Simulation summary

crystal	symmetry	case	method	remark	result
monoclinic gallium sesquioxide	-	defect pair of germanium at the gallium position and indium at the gallium position, q = +1, 4-fold and 6-fold coordinated Ga sites, host Ga–O bond lengths 1.84–1.87 Å and 1.94–2.07 Å, respectively	r2SCAN meta-GGA	such values missed their lab check, which had only other elements	gallium 2p initial-state core-level shift (CLS) in binding energy with respect to the pristine crystal, for the one atom with the lower value among 2 inequivalent types 2.8 Å from the center of the defect 0.40 eV; Ga 2p BE(defective) − BE(pristine), initial state only, single atom, higher-valued of 2 kinds of site at 2.8 Å from the defect centre 0.51 eV; Ga 2p EB(defective) − EB(pristine) in the initial-state picture for an atom 3.7 Å from the defect centre 0.49 eV; Ga 2p EB(defective) − EB(pristine) in the initial-state picture for an atom 4.1 Å from the defect centre 0.50 eV; Ga 2p EB(defective) − EB(pristine) in the initial-state picture for an atom 4.2 Å from the defect centre 0.19 eV; Ga 2p EB(defective) − EB(pristine) in the initial-state picture for an atom 4.7 Å from the defect centre 0.23 eV
zinc-blende GaAs	F-43m	Mg on Ga's site next to Si on Ga's site, charge 0	r2SCAN meta-GGA	such values missed their lab check, which had only other elements; one k-point can split like atoms by about 0.3 eV	Ga 2p ΔBE (initial state, defective minus perfect crystal, 4-atom average at 3.5 Å from the defect center) 0.03 eV; Ga 2p ΔBE (initial state, defective minus perfect crystal, 2-atom average at 5.3 Å from the defect center) 0.15 eV; Ga 2p EB(defective) − EB(pristine) in the initial-state picture for an atom 6.0 Å from the defect centre 0.10 eV
GaP (gallium monophosphide)	-	defect pair of tellurium at the phosphorus position and a missing phosphorus atom, q = +2	r2SCAN meta-GGA	such values missed their lab check, which had only other elements; one k-point can split like atoms by about 0.3 eV	Ga 2p EB(defective) − EB(pristine) in the initial-state picture for an atom 1.5 Å from the defect centre 1.18 eV; P 2p ΔBE (initial state, defective minus perfect crystal, 2-atom average at 3.3 Å from the defect center) 0.43 eV; initial-state Ga 2p core-level binding energy shift relative to the pristine crystal, averaged over 2 atoms at 3.3 Å from the defect center (lower value of 2 inequivalent site types at that distance) 0.74 eV; Ga 2p BE(defective) − BE(pristine), initial state only, 2-atom mean for the higher-valued of 2 kinds of site at 3.3 Å from the defect centre 1.27 eV; P 2p ΔBE (initial state, defective minus perfect crystal, 2-atom average at 3.4 Å from the defect center) 0.79 eV; Ga 2p EB(defective) − EB(pristine) in the initial-state picture for an atom 3.7 Å from the defect centre 0.97 eV
GaSb (gallium(III) antimonide)	-	defect pair of a gallium-on-antimony antisite defect and tellurium at the antimony position, q = -1	r2SCAN meta-GGA	such values missed their lab check, which had only other elements; one k-point can split like atoms by about 0.3 eV	Ga 2p EB(defective) − EB(pristine) in the initial-state picture for an atom 4.7 Å from the defect centre 0.21 eV; Sb 3d ΔBE (initial state, defective minus perfect crystal, 4-atom average at 5.7 Å from the defect center) -0.30 eV; Sb 3d EB(defective) − EB(pristine) in the initial-state picture for an atom 6.4 Å from the defect centre -0.30 eV